Relaxed structures from a DFT study of these cases:
- a Si dangling bond (backed by three N) with added O near the interface of Si3N4 on the polar faces of Al0.25Ga0.75N
- a Si dangling bond (backed by three N) near the interface of Si3N4 on the polar faces of Al0.25Ga0.75N

They can include metastable forms and reference structures, such as a clean host or a free molecule. Learned potentials proposed many of the starting structures, and made any amorphous part.

A periodic cell (Al20Ga55H20N146OSi50, net moment 1 μB), relaxed in r2SCAN:
292
Lattice="11.4786 0 0 -0.4415 11.4701 0 -0.3003 -0.2072 23.7841" pbc="T T T"
H 7.337 10.348 0.018
N 10.208 1.23 0.48
N 0.063 6.649 0.557
N 9.236 4.425 0.737
N 6.147 5.093 0.666
N 7.023 1.999 0.789
N 3.871 2.72 0.829
N 2.145 8.909 0.836
N 10.582 9.703 0.819
N 4.318 11.081 0.776
N 1.656 0.433 0.943
N 0.812 3.543 0.866
N 3.129 5.814 0.937
N 8.336 7.401 0.923
N 5.272 8.062 0.88
N 7.49 10.446 1.01
Ga 8.777 2.509 1.259
Ga 10.167 7.88 1.341
Al 9.272 10.996 1.312
Ga 6.548 0.292 1.414
Ga 3.382 0.9 1.438
Al 0.425 1.698 1.352
Ga 5.717 3.209 1.377
Ga 11.008 4.889 1.43
Ga 7.878 5.603 1.435
Al 4.796 6.29 1.4
Ga 1.819 7.059 1.371
Al 0.861 10.203 1.408
Ga 2.627 4.105 1.462
Ga 7.008 8.654 1.535
Ga 3.923 9.335 1.492
N 9.249 10.952 3.233
N 0.379 1.768 3.272
N 8.812 2.527 3.262
N 5.687 3.346 3.333
N 10.996 4.858 3.334
N 4.854 6.342 3.34
N 10.127 7.856 3.298
N 0.882 10.088 3.32
N 6.544 0.221 3.364
N 3.513 0.967 3.383
N 2.607 4.068 3.407
N 7.846 5.563 3.357
N 1.76 7.123 3.368
N 6.967 8.629 3.444
N 3.917 9.328 3.416
Ga 1.704 0.458 3.917
Ga 10.12 1.254 3.945
Ga 7.017 2.028 3.922
Ga 9.224 4.301 3.95
Al 3.071 5.842 3.913
Ga 10.567 9.664 3.93
Ga 3.93 2.766 3.982
Ga 0.834 3.527 3.971
Al 6.11 5.076 3.963
Ga -0.007 6.624 3.998
Ga 8.351 7.359 3.971
Al 5.238 8.087 4.003
Al 2.156 8.866 3.992
Ga 7.474 10.45 3.963
Ga 4.364 11.153 4.029
N 6.121 5.052 5.849
N 3.017 5.854 5.842
N 1.709 0.469 5.891
N 10.113 1.236 5.897
N 7 1.968 5.895
N 3.914 2.759 5.924
N 0.794 3.552 5.924
N 9.267 4.31 5.9
N -0.014 6.568 5.946
N 8.35 7.369 5.908
N 5.206 8.136 5.885
N 2.178 8.86 5.894
N 10.551 9.661 5.881
N 7.436 10.465 5.917
N 4.383 11.136 5.981
Al 6.561 0.222 6.526
Ga 8.774 2.508 6.509
Ga 5.685 3.268 6.531
Ga 2.588 4.061 6.52
Al 10.998 4.81 6.521
Ga 7.887 5.567 6.494
Ga 4.789 6.328 6.514
Al 1.737 7.103 6.49
Ga 10.127 7.883 6.531
Ga 6.99 8.652 6.499
Al 3.907 9.372 6.518
Ga 0.846 10.153 6.548
Ga 9.224 10.924 6.541
Ga 3.469 0.972 6.559
Ga 0.401 1.746 6.559
N 6.545 0.22 8.431
N 10.999 4.794 8.417
N 7.834 5.557 8.429
N 1.734 7.099 8.38
N 6.952 8.629 8.444
N 3.929 9.333 8.408
N 3.431 1.007 8.522
N 0.426 1.705 8.53
N 8.765 2.505 8.451
N 5.639 3.288 8.489
N 2.62 4.011 8.482
N 4.834 6.319 8.473
N 10.113 7.915 8.472
N 0.854 10.195 8.521
N 9.22 10.918 8.493
Ga 9.206 4.314 9.025
Al 6.114 5.036 9.047
Ga -0.033 6.606 9.026
Ga 8.321 7.363 9.013
Al 5.228 8.095 9.025
Ga 10.095 1.238 9.108
Ga 6.988 2.001 9.089
Al 3.906 2.761 9.102
Ga 0.85 3.522 9.132
Ga 3.026 5.818 9.091
Ga 2.16 8.86 9.109
Ga 7.435 10.411 9.081
Ga 4.316 11.138 9.061
Al 1.726 0.458 9.166
Ga 10.566 9.695 9.189
N 9.193 4.309 10.948
N 6.128 5.001 10.94
N -0.023 6.642 10.949
N 8.341 7.379 10.922
N 5.209 8.088 10.911
N 3.903 2.768 11.004
N 2.96 5.843 11.04
N 7.431 10.409 11.043
N 4.262 11.05 11.002
N 1.69 0.456 11.09
N 10.072 1.294 11.053
N 7.04 1.98 11.062
N 0.819 3.497 11.134
N 2.176 8.803 11.076
N 10.558 9.753 11.208
Ga 10.963 4.866 11.525
Ga 4.782 6.273 11.548
Ga 6.465 0.166 11.586
Al 8.788 2.575 11.576
Ga 5.671 3.23 11.629
Ga 7.86 5.616 11.578
Ga 10.093 7.901 11.607
Ga 6.98 8.594 11.56
Al 3.924 9.267 11.601
Ga 3.477 0.969 11.708
Al 0.355 1.707 11.652
Al 1.659 7.07 11.678
Ga 2.602 4.06 11.788
Ga 9.131 11.024 11.756
Ga 0.943 10.119 11.86
H 0.238 1.506 13.232
H 3.72 1.127 13.286
N 6.092 0.007 13.417
N 8.943 2.933 13.384
N 4.998 6.108 13.444
N 6.963 8.273 13.445
N 10.775 5.195 13.45
N 8.057 5.752 13.496
N 9.965 7.811 13.5
N 4.04 8.69 13.547
N 1.363 7.15 13.553
N 5.571 3.142 13.733
N 2.946 4.279 13.668
N 9.018 -0.01 13.799
N 1.566 9.838 13.794
H 6.543 3.395 13.948
H -0.027 4.534 13.866
Si 9.135 4.553 13.936
H 4.24 9.624 13.944
Si 8.369 7.397 14.006
Si 5.468 7.618 14.035
Si -0.247 6.834 14.125
Si 4.55 4.661 14.211
H 0.455 2.656 14.282
Si 2.359 8.344 14.304
Si 5.606 1.34 14.444
H 9.323 10.964 14.35
Si 6.954 11.171 14.48
Si 8.84 1.71 14.564
N 0.552 3.394 14.994
N 7.261 1.373 15.147
Si 2.168 3.91 15.134
Si 0.88 10.6 15.091
N 1.525 0.797 15.395
N 10.648 10.646 15.492
N 9.194 4.297 15.604
N 3.36 2.764 15.742
N 5.651 7.648 15.748
N 8.418 7.809 15.717
N 4.644 0.47 15.758
N 10.098 1.828 15.775
N 6.571 10.156 15.774
N 4.712 4.855 15.943
N -0.441 6.753 15.878
Si 10.623 3.453 16.016
N 2.775 8.036 15.988
Si -0.104 0.786 16.14
Si 3.017 1.195 16.157
H 9.003 5.067 16.233
N 1.95 5.244 16.291
Si 7.004 8.564 16.297
Si 4.334 7.946 16.729
N 1.227 9.972 16.712
Si 4.564 3.364 16.835
Si 9.719 7.499 16.785
Si 5.248 10.852 16.754
H 6.432 2.046 16.9
Si 0.48 5.758 17.011
Si 3.455 5.408 17.066
Si -0.425 10.137 17.105
Si 2.467 9.164 17.433
N 4.197 9.589 17.354
N 5.697 2.345 17.547
N -0.385 4.199 17.456
N -0.153 0.25 17.842
N 2.582 1.395 17.804
N 10.212 8.883 17.772
H 6.707 5.757 17.872
N 6.827 0.087 18.012
N 9.272 6.343 17.983
N 4.013 6.741 17.95
N 7.044 8.739 18.007
H 9.049 2.082 18.115
N 3.602 4.051 18.119
H 1.991 0.681 18.207
N 0.492 6.794 18.419
Si 7.347 10.333 18.733
Si 2.729 2.767 18.822
Si 7.845 5.786 18.811
N 9.711 2.155 18.89
Si 10.137 3.863 18.901
Si 5.872 1.235 18.963
Si 10.479 6.478 19.221
N 2.046 8.876 19.169
Si 10.386 0.638 19.265
N 8.461 4.282 19.327
N 8.956 10.659 19.362
Si 10.07 9.278 19.483
Si 6.474 8.094 19.575
Si 4.07 6.449 19.692
N 4.946 -0.095 19.786
N 1.362 3.078 19.848
Si 1.448 7.343 19.784
N 10.963 4.974 19.935
N 3.909 2.314 19.962
N 2.421 5.961 20.094
N 7.451 6.826 20.145
N 4.825 8.009 20.08
N 6.411 2.43 20.151
N 9.853 7.758 20.169
N 6.637 9.732 20.177
N 2.136 0.354 20.357
N 5.122 5.18 20.365
N -0.06 9.909 20.424
Si 1.693 10.092 20.429
Si 1.138 4.706 20.484
Si 3.781 0.751 20.644
Si 7.862 3.2 20.567
Si 5.019 3.404 20.585
Si 4.758 9.737 20.643
Si 1.134 1.636 20.912
N 10.98 0.981 20.975
H -0.435 10.694 20.97
Si 8.658 7.35 21.336
N 0.64 7.436 21.446
H 0.079 8.286 21.435
N 3.103 9.859 21.524
O 5.416 5.793 21.727
Si 7.242 10.062 21.778
N 8.371 0.241 22.062
N 7.488 4.056 22.107
N 0.812 4.878 22.203
N 9.548 6.027 22.244
N 8.183 8.719 22.201
N 4.046 0.883 22.328
Si 9.793 1.305 22.341
N 4.688 3.447 22.282
N 5.507 10.124 22.253
N 1.715 2.322 22.398
N 10.22 3.072 22.441
H 7.591 0.754 22.492
Si -0.163 6.269 22.523
Si 5.901 4.557 22.742
Si 9.049 4.395 22.759
Si 4.025 10.786 22.806
Si 3.477 2.371 22.893
Si 0.45 3.389 22.928
H 5.005 7.934 23.644
H 1.918 8.681 23.597
H 10.226 9.469 23.58
H 7.982 7.374 23.697

A periodic cell (Al20Ga55H20N146OSi50, charge +1), relaxed in r2SCAN:
292
Lattice="11.4786 0 0 -0.4415 11.4701 0 -0.3003 -0.2072 23.7841" pbc="T T T"
H 7.253 10.296 0.014
N 10.19 1.201 0.466
N 0.027 6.632 0.536
N 9.161 4.408 0.678
N 6.982 1.972 0.78
N 3.82 2.709 0.834
N 0.735 3.52 0.837
N 6.077 5.021 0.768
N 2.114 8.896 0.828
N 10.552 9.679 0.81
N 4.294 11.078 0.772
N 8.288 7.365 0.913
N 5.232 8.046 0.915
N 1.627 0.418 0.955
N 3.073 5.797 0.996
N 7.458 10.417 0.996
Ga 8.73 2.499 1.24
Ga 10.116 7.859 1.323
Al 9.236 10.964 1.303
Ga 6.53 0.269 1.421
Ga 3.361 0.888 1.44
Al 0.385 1.681 1.354
Ga 5.685 3.192 1.384
Ga 10.933 4.872 1.399
Ga 7.815 5.568 1.441
Al 4.773 6.277 1.423
Ga 1.759 7.062 1.381
Al 0.826 10.178 1.405
Ga 2.558 4.068 1.464
Ga 6.968 8.625 1.534
Ga 3.899 9.321 1.479
N 8.782 2.511 3.247
N 9.218 10.935 3.222
N 0.35 1.75 3.266
N 5.654 3.314 3.348
N 10.955 4.842 3.309
N 10.092 7.839 3.284
N 0.852 10.074 3.313
N 6.519 0.202 3.366
N 3.481 0.949 3.381
N 2.567 4.051 3.404
N 7.815 5.543 3.365
N 4.808 6.32 3.361
N 1.726 7.109 3.368
N 6.939 8.609 3.446
N 3.887 9.318 3.41
Ga 1.675 0.441 3.921
Ga 10.087 1.236 3.937
Ga 6.989 2.009 3.927
Ga 9.19 4.283 3.948
Al 3.036 5.825 3.925
Ga 10.536 9.646 3.922
Ga 3.9 2.748 3.985
Ga 0.791 3.514 3.966
Al 6.076 5.051 3.966
Ga -0.047 6.606 3.989
Ga 8.321 7.339 3.971
Al 5.206 8.073 4.002
Al 2.131 8.857 3.991
Ga 7.447 10.428 3.962
Ga 4.337 11.136 4.029
N 2.99 5.839 5.848
N 1.687 0.456 5.891
N 10.091 1.223 5.889
N 6.981 1.954 5.899
N 3.889 2.747 5.927
N 0.769 3.539 5.919
N 9.246 4.296 5.899
N 6.098 5.039 5.854
N -0.037 6.555 5.939
N 8.329 7.355 5.908
N 5.183 8.124 5.886
N 2.157 8.848 5.893
N 10.53 9.648 5.875
N 7.416 10.451 5.916
N 4.362 11.125 5.981
Al 6.542 0.209 6.526
Ga 8.756 2.495 6.508
Ga 5.664 3.255 6.53
Ga 2.563 4.047 6.522
Al 10.976 4.798 6.519
Ga 7.866 5.553 6.492
Ga 4.768 6.316 6.514
Al 1.715 7.091 6.49
Ga 10.106 7.87 6.526
Ga 6.969 8.638 6.496
Al 3.888 9.36 6.519
Ga 0.825 10.14 6.546
Ga 9.205 10.912 6.536
Ga 3.448 0.958 6.56
Ga 0.378 1.733 6.556
N 6.533 0.211 8.432
N 10.989 4.786 8.418
N 7.822 5.549 8.43
N 1.724 7.09 8.382
N 6.941 8.62 8.444
N 3.918 9.324 8.412
N 3.419 0.997 8.526
N 0.415 1.696 8.529
N 8.755 2.497 8.453
N 5.627 3.279 8.492
N 2.608 4.002 8.486
N 4.823 6.311 8.477
N 10.103 7.905 8.47
N 0.844 10.187 8.521
N 9.21 10.911 8.49
Ga 9.195 4.307 9.023
Al 6.104 5.029 9.046
Ga -0.042 6.599 9.023
Ga 8.311 7.356 9.008
Al 5.219 8.086 9.025
Ga 10.085 1.231 9.106
Ga 6.979 1.993 9.085
Al 3.895 2.751 9.1
Ga 0.838 3.512 9.129
Ga 3.018 5.809 9.088
Ga 2.151 8.853 9.108
Ga 7.425 10.402 9.075
Ga 4.306 11.129 9.06
Al 1.714 0.449 9.167
Ga 10.556 9.687 9.181
N 9.193 4.31 10.949
N 6.128 4.998 10.946
N -0.017 6.639 10.95
N 8.342 7.377 10.921
N 5.209 8.082 10.917
N 3.901 2.76 11.009
N 2.966 5.833 11.047
N 7.431 10.406 11.04
N 4.261 11.044 11.005
N 1.686 0.45 11.098
N 10.07 1.293 11.054
N 7.039 1.976 11.062
N 0.82 3.493 11.137
N 2.178 8.799 11.081
N 10.558 9.749 11.205
Ga 10.964 4.864 11.52
Ga 6.466 0.161 11.578
Al 8.787 2.575 11.574
Ga 5.673 3.225 11.617
Ga 7.863 5.617 11.575
Ga 4.786 6.271 11.551
Ga 10.097 7.897 11.595
Ga 6.983 8.594 11.557
Al 3.926 9.263 11.602
Ga 3.476 0.959 11.71
Al 0.351 1.705 11.655
Al 1.669 7.066 11.673
Ga 9.133 11.02 11.744
Ga 2.605 4.049 11.774
Ga 0.94 10.111 11.858
H 0.232 1.531 13.239
H 3.727 1.124 13.29
N 6.106 0.005 13.414
N 8.94 2.945 13.383
N 10.787 5.2 13.45
N 8.068 5.77 13.497
N 5.006 6.11 13.458
N 9.993 7.812 13.493
N 6.978 8.284 13.45
N 1.403 7.131 13.558
N 4.057 8.688 13.561
N 5.583 3.14 13.745
N 2.972 4.264 13.685
N 9.034 -0.007 13.797
N 1.57 9.814 13.817
H 6.561 3.387 13.941
H -0.024 4.533 13.864
Si 9.143 4.564 13.933
Si 8.394 7.416 14.005
Si 5.489 7.626 14.048
H 4.258 9.625 13.95
Si -0.218 6.835 14.117
Si 4.587 4.657 14.226
H 0.455 2.679 14.297
Si 2.388 8.335 14.325
H 9.335 10.967 14.345
Si 5.634 1.339 14.435
Si 6.971 11.175 14.473
Si 8.852 1.716 14.557
N 0.552 3.411 15.016
N 7.275 1.378 15.141
Si 0.9 10.603 15.106
Si 2.158 3.938 15.155
N 1.538 0.81 15.368
N 10.676 10.657 15.529
N 9.195 4.325 15.604
N 8.468 7.859 15.712
N 4.665 0.495 15.76
N 10.103 1.844 15.765
N 3.341 2.784 15.758
N 5.689 7.656 15.761
N 6.586 10.177 15.778
N -0.379 6.793 15.871
Si 10.608 3.468 16.035
N 4.732 4.85 15.957
N 2.812 8.036 16.019
Si -0.094 0.815 16.13
Si 3.033 1.182 16.129
H 9.032 5.123 16.204
N 1.965 5.265 16.293
Si 7.04 8.592 16.292
N 1.286 10.027 16.746
Si 4.584 3.363 16.845
Si 9.807 7.589 16.75
Si 4.38 7.935 16.766
Si 5.274 10.873 16.767
H 6.458 2.067 16.919
Si 0.495 5.762 17.019
Si 3.47 5.419 17.082
Si -0.364 10.206 17.15
N 4.24 9.594 17.371
N 11.072 4.218 17.475
Si 2.508 9.17 17.451
N 5.727 2.371 17.57
H 6.811 6.034 17.689
N 2.605 1.357 17.784
N 10.301 8.923 17.793
N -0.132 0.327 17.858
N 9.4 6.441 17.947
N 6.855 0.127 18.02
N 4.077 6.715 17.987
N 7.093 8.782 18.001
N 3.542 4.002 18.069
H 1.994 0.641 18.154
H 8.762 2.144 18.47
N 0.598 6.755 18.45
Si 7.927 5.997 18.648
Si 7.38 10.373 18.729
Si 2.685 2.727 18.804
Si 10.062 3.892 18.914
Si 5.915 1.274 19.004
N 9.645 2.212 18.971
N 8.361 4.438 19.206
Si 10.564 6.515 19.237
N 2.101 8.855 19.184
Si 10.367 0.695 19.273
N 8.985 10.684 19.349
Si 10.106 9.306 19.494
Si 6.506 8.153 19.562
N 4.984 -0.06 19.801
N 1.32 3.041 19.828
Si 4.282 6.326 19.754
Si 1.599 7.278 19.793
N 10.938 4.98 19.939
N 3.834 2.288 19.968
N 5.421 4.898 20.011
N 2.562 5.873 20.131
N 7.495 6.882 20.088
N 4.891 7.985 20.088
N 6.4 2.489 20.211
N 9.885 7.778 20.174
N 6.654 9.776 20.169
N 2.134 0.326 20.346
Si 7.129 4.048 20.313
Si 1.715 10.07 20.428
Si 1.137 4.665 20.483
N -0.032 9.889 20.455
Si 4.897 3.355 20.64
Si 3.771 0.725 20.651
Si 4.791 9.747 20.656
Si 1.122 1.598 20.908
N 10.983 0.945 20.99
H -0.396 10.696 20.98
Si 8.676 7.384 21.336
N 0.684 7.369 21.406
H 0.155 8.241 21.375
N 3.137 9.895 21.515
Si 7.263 10.114 21.771
N 8.36 0.305 22.005
N 7.322 4.334 22.035
N 0.774 4.835 22.193
N 9.534 6.034 22.212
N 8.223 8.776 22.172
N 4.054 0.937 22.328
N 4.499 3.626 22.274
N 5.533 10.173 22.252
H 7.563 0.836 22.379
Si 9.799 1.268 22.372
N 1.651 2.291 22.398
N 10.096 3.046 22.372
O 5.255 6.293 22.364
Si -0.178 6.243 22.504
Si 8.93 4.411 22.689
Si 5.696 4.834 22.786
Si 4.047 10.828 22.81
Si 3.414 2.408 22.899
Si 0.354 3.351 22.897
H 1.89 8.66 23.591
H 10.189 9.446 23.57
H 7.905 7.295 23.686
H 4.982 7.758 23.67

A periodic cell (Al20Ga55H20N146OSi50, charge +1), relaxed in r2SCAN:
292
Lattice="11.4786 0 0 -0.4415 11.4701 0 -0.3003 -0.2072 23.7841" pbc="T T T"
H 7.257 10.365 0.011
N 10.19 1.206 0.477
N 0.012 6.642 0.54
N 6.062 5.121 0.552
N 6.986 1.999 0.738
N 9.154 4.418 0.677
N 3.836 2.736 0.784
N 0.725 3.522 0.836
N 2.109 8.911 0.827
N 10.552 9.697 0.811
N 4.294 11.09 0.778
N 1.63 0.431 0.93
N 3.073 5.818 0.894
N 8.292 7.41 0.894
N 5.228 8.073 0.868
N 7.455 10.451 0.996
Ga 8.727 2.509 1.247
Ga 5.689 3.232 1.315
Ga 10.124 7.878 1.334
Al 9.239 10.976 1.316
Ga 6.521 0.304 1.419
Ga 3.352 0.907 1.43
Al 0.397 1.683 1.363
Ga 2.57 4.111 1.428
Ga 10.94 4.889 1.403
Ga 7.8 5.616 1.374
Al 4.736 6.303 1.376
Ga 1.772 7.063 1.361
Al 0.831 10.203 1.406
Ga 6.966 8.659 1.526
Ga 3.884 9.341 1.491
N 8.78 2.527 3.237
N 9.218 10.95 3.225
N 0.349 1.764 3.268
N 5.657 3.355 3.282
N 10.953 4.858 3.304
N 7.802 5.564 3.305
N 4.814 6.344 3.312
N 10.094 7.856 3.285
N 0.853 10.091 3.314
N 6.516 0.23 3.358
N 3.484 0.974 3.367
N 2.567 4.07 3.372
N 1.726 7.124 3.353
N 6.933 8.633 3.431
N 3.886 9.334 3.41
Ga 1.679 0.458 3.919
Ga 10.088 1.254 3.939
Ga 6.982 2.04 3.91
Ga 9.181 4.307 3.927
Al 6.074 5.08 3.938
Al 3.036 5.842 3.901
Ga 10.54 9.663 3.927
Ga 3.901 2.777 3.958
Ga 0.798 3.53 3.956
Ga -0.041 6.622 3.985
Ga 8.316 7.356 3.951
Al 5.205 8.089 3.993
Al 2.127 8.867 3.988
Ga 7.444 10.451 3.96
Ga 4.335 11.159 4.024
N 6.099 5.055 5.826
N 2.995 5.853 5.827
N 1.691 0.471 5.886
N 10.091 1.24 5.886
N 6.977 1.975 5.879
N 3.894 2.765 5.902
N 0.772 3.555 5.907
N 9.242 4.314 5.877
N -0.035 6.568 5.931
N 8.328 7.368 5.888
N 5.184 8.136 5.874
N 2.158 8.86 5.888
N 10.531 9.663 5.874
N 7.415 10.467 5.909
N 4.363 11.14 5.972
Al 6.541 0.227 6.519
Ga 8.753 2.513 6.498
Ga 5.663 3.275 6.522
Ga 2.568 4.062 6.511
Al 10.976 4.811 6.509
Ga 7.864 5.569 6.482
Ga 4.768 6.328 6.506
Al 1.718 7.102 6.484
Ga 10.105 7.882 6.519
Ga 6.97 8.651 6.49
Al 3.888 9.374 6.513
Ga 0.827 10.155 6.544
Ga 9.205 10.926 6.535
Ga 3.451 0.979 6.554
Ga 0.381 1.75 6.552
N 6.535 0.224 8.424
N 8.755 2.508 8.441
N 10.99 4.795 8.407
N 7.824 5.559 8.418
N 1.727 7.098 8.375
N 6.945 8.63 8.435
N 3.921 9.336 8.404
N 3.422 1.013 8.519
N 0.417 1.71 8.522
N 5.627 3.292 8.482
N 2.612 4.013 8.474
N 4.824 6.32 8.466
N 10.104 7.915 8.46
N 0.845 10.198 8.516
N 9.211 10.921 8.486
Ga 9.197 4.317 9.017
Al 6.106 5.039 9.041
Ga -0.042 6.608 9.017
Ga 8.315 7.365 9.006
Al 5.222 8.096 9.019
Ga 10.088 1.243 9.101
Ga 6.979 2.005 9.082
Al 3.896 2.766 9.104
Ga 0.845 3.525 9.128
Ga 3.019 5.816 9.091
Ga 2.152 8.862 9.103
Ga 7.426 10.414 9.072
Ga 4.308 11.142 9.058
Al 1.717 0.461 9.162
Ga 10.558 9.696 9.18
N 9.197 4.312 10.942
N 6.131 5.004 10.938
N -0.018 6.645 10.941
N 8.348 7.381 10.918
N 5.214 8.088 10.907
N 10.076 1.299 11.048
N 3.903 2.774 11.013
N 2.966 5.838 11.049
N 7.433 10.413 11.036
N 4.265 11.055 11.002
N 1.688 0.461 11.089
N 7.041 1.985 11.058
N 0.829 3.504 11.135
N 2.178 8.807 11.072
N 10.56 9.752 11.203
Ga 10.969 4.869 11.513
Ga 4.787 6.276 11.548
Ga 6.468 0.169 11.58
Al 8.791 2.579 11.57
Ga 5.675 3.234 11.62
Ga 7.866 5.619 11.573
Ga 10.101 7.901 11.604
Ga 6.988 8.597 11.553
Al 3.928 9.27 11.592
Ga 3.475 0.97 11.713
Al 0.357 1.716 11.652
Al 1.667 7.074 11.669
Ga 9.137 11.025 11.738
Ga 2.611 4.062 11.814
Ga 0.944 10.123 11.856
H 0.246 1.551 13.239
H 3.706 1.13 13.29
N 6.121 0.023 13.42
N 8.955 2.936 13.382
N 10.8 5.19 13.445
N 5.013 6.114 13.449
N 6.988 8.278 13.442
N 8.076 5.753 13.492
N 1.393 7.142 13.547
N 9.995 7.803 13.505
N 4.056 8.698 13.537
N 2.985 4.251 13.725
N 9.048 -0.008 13.794
N 5.598 3.145 13.759
N 1.573 9.839 13.802
H 6.576 3.398 13.948
H 0.002 4.533 13.851
Si 9.157 4.556 13.928
H 4.256 9.632 13.933
Si 8.394 7.397 14.001
Si 5.486 7.631 14.029
Si -0.211 6.825 14.119
Si 4.591 4.671 14.228
H 0.516 2.706 14.296
Si 2.378 8.35 14.3
H 9.352 10.966 14.339
Si 5.662 1.352 14.452
Si 6.986 11.17 14.475
Si 8.871 1.709 14.555
N 0.6 3.422 15.032
Si 0.92 10.614 15.106
N 7.301 1.373 15.159
Si 2.214 3.929 15.204
N 1.564 0.824 15.381
N 10.688 10.668 15.515
N 9.225 4.317 15.601
N 5.669 7.663 15.735
N 8.457 7.807 15.719
N 4.675 0.512 15.763
N 10.125 1.843 15.769
N 6.602 10.159 15.771
N 3.383 2.826 15.916
N -0.371 6.738 15.886
Si 10.643 3.462 16.012
N 4.788 4.877 15.976
N 2.784 8.047 15.979
Si -0.075 0.811 16.139
Si 3.049 1.208 16.164
H 9.052 5.104 16.211
Si 7.027 8.559 16.283
N 2.033 5.194 16.425
Si 4.355 7.946 16.74
Si 5.265 10.846 16.737
Si 4.701 3.396 16.849
Si 9.786 7.516 16.763
N 1.268 10.018 16.75
H 6.536 2.055 16.951
Si 0.533 5.746 17.046
Si 3.563 5.509 17.111
Si -0.388 10.171 17.13
N 4.213 9.605 17.334
Si 2.496 9.15 17.441
N -0.365 4.163 17.476
N 5.793 2.363 17.585
H 6.788 5.818 17.724
N 2.546 1.384 17.789
N 10.269 8.885 17.774
N -0.164 0.294 17.863
N 6.817 0.068 18.015
N 9.357 6.357 17.963
N 4.051 6.819 17.988
N 7.052 8.721 17.999
H 1.939 0.683 18.195
H 8.924 2.086 18.3
N 3.818 4.12 18.309
N 0.56 6.75 18.465
Si 7.889 5.866 18.696
Si 7.337 10.311 18.732
Si 2.775 2.694 18.837
Si 10.154 3.846 18.898
Si 5.815 1.163 18.975
N 9.617 2.157 19.052
N 8.452 4.324 19.228
Si 10.532 6.465 19.242
N 2.066 8.859 19.186
Si 10.364 0.618 19.298
N 8.952 10.635 19.359
N 4.681 4.594 19.468
Si 6.444 8.073 19.548
Si 10.067 9.253 19.477
N 4.045 2.066 19.8
Si 1.543 7.302 19.804
N 4.519 11.245 19.795
N 1.473 3.054 19.897
N 10.976 4.932 19.942
Si 4.231 6.23 20.135
N 7.413 6.772 20.093
N 4.841 7.953 20.141
N 6.494 2.301 20.213
N 2.469 5.919 20.217
N 9.829 7.731 20.157
N 6.644 9.695 20.175
N 2.114 0.303 20.345
Si 7.66 3.453 20.421
N -0.078 9.867 20.439
Si 1.668 10.041 20.433
Si 4.996 3.222 20.516
Si 1.168 4.685 20.52
Si 3.772 0.582 20.644
Si 4.762 9.661 20.672
Si 1.131 1.577 20.923
N 10.984 0.933 21.004
H -0.448 10.65 20.989
Si 8.63 7.321 21.309
N 0.628 7.394 21.434
H 0.063 8.241 21.409
N 3.092 9.868 21.539
O 5.111 5.904 21.629
Si 7.235 10.035 21.772
N 8.369 0.232 22.039
N 7.378 4.185 21.966
N 4.569 3.478 22.148
N 0.753 4.829 22.216
N 9.515 5.999 22.207
N 8.16 8.678 22.188
N 4.04 0.884 22.305
N 5.508 10.109 22.269
Si 9.802 1.219 22.404
N 1.655 2.275 22.408
N 10.076 3.017 22.361
H 7.593 0.731 22.496
Si -0.194 6.246 22.518
Si 5.683 4.717 22.596
Si 8.964 4.397 22.713
Si 4.028 10.787 22.821
Si 3.417 2.356 22.862
Si 0.361 3.342 22.905
H 4.965 7.946 23.632
H 1.883 8.686 23.59
H 10.206 9.462 23.572
H 7.947 7.422 23.672
